Computed values

1. amorphous oxide of Ga and Zn in the atomic ratio 2:1, Ga atom (bonded to 4 O and 1 H; to 4 O without the defect; 1.79 Å from the defect) at interstitial H (charge -1; as H on metal; nearest metals Zn at 1.6 Å, Ga at 1.8 Å, Ga at 2.9 Å, Zn at 3.1 Å and Zn at 3.2 Å): LAK on r2SCAN geometries (remark: such values missed their lab check; a learned potential made the glass; usually not the lowest form at this charge; the sign means little, as η is near 1) ⁷¹Ga QCC (C_Q) 11.0 MHz
2. amorphous oxide of In and Ga in the atomic ratio 1:2, Ga atom (bonded to 6 O; 3.65 Å from the defect) at interstitial H (charge -1; as a hydroxyl; nearest metals Ga at 2.4 Å, Ga at 2.6 Å, In at 2.6 Å, Ga at 2.7 Å and In at 3.0 Å): LAK on r2SCAN geometries (remark: such values missed their lab check; a learned potential made the glass; metals trap two of the electrons, and in HSE06 such forms are almost never as stable as charge +1; the sign means little, as η is near 1) ⁷¹Ga QCC (C_Q) 8.1 MHz